First-principles data

[N12] Al3 As6 Ga4 In1 Sb2 [No. 8] (remark: doubtful: it includes the strain energy of another functional's geometry): energy of mixing from Ga2Al2As3Sb and Ga2In2As3Sb in the Cmm2 structure = 6.677 meV/atom